r2SCAN run on hafnium nitride (space group Fm-3m), one extra Ge atom, on a N site, having kicked out the N atom finished: partial charge on germanium from Bader analysis = -1.00 e, Ge site moment, m(Ge) = 0 μB, trace of the relaxation volume tensor = 24.9 Å³, closest Ge-N contact = 1.84 Å
r2SCAN run on diamond-cubic germanium, bismuth–bismuth defect pair (BiGe–BiGe), using measured cell parameters, net charge 0 finished: ⟨q_Bader⟩ over 3 Ge atoms at 2.9 Å from the defect centre = -0.07 e, ⟨q_Bader⟩ over 3 Ge atoms at 3.9 Å from the defect centre = -0.05 e, ⟨q_Bader⟩ over 3 Ge atoms at 4.4 Å from the defect centre = 0.00 e, ⟨q_Bader⟩ over 2 Ge atoms at 4.6 Å from the defect centre = 0.00 e, ⟨q_Bader⟩ over 2 Ge atoms at 4.8 Å from the defect centre = 0.00 e, ⟨q_Bader⟩ over 3 Ge atoms at 4.9 Å from the defect centre = 0.00 e
r2SCAN run on A-lanthana, germanium–vacancy defect pair (GeLa–VO), charge +1, on the O site with 4 La at 2.37 to 2.45 Å, atom: Ge with 3 O at 1.90 to 1.92 Å, part of the defect finished: net Bader charge on Ge in the ground state = 1.22 e
r2SCAN run on tantalum nitride (space group P-6m2), substitutional germanium on the tantalum site (GeTa) finished: partial charge on germanium from Bader analysis = 0.56 e, Ge site moment, m(Ge) = 0 μB, trace of the relaxation volume tensor = 1.1 Å³, closest Ge-N contact = 2.35 Å, closest Ge-Ta contact = 2.89 Å